HSE06 gives HfNbAg (space group P4/nmm) a cell volume per atom of 19.0 Å³/atom. PBEsol predicts that hexagonal CSbV2 (space group P63/mmc, no. 194) has a cell volume per atom of 13.2 Å³/atom. PET-OMAD-S (machine-learned potential) predicts that Hg4SSeTe2 (space group P-42m) has a cell volume per atom of 30.7 Å³/atom. r2SCAN+D3(BJ) predicts that tetragonal CsK2RbS2 (space group P4mm, no. 99) has a cell volume per atom of 33.8 Å³/atom.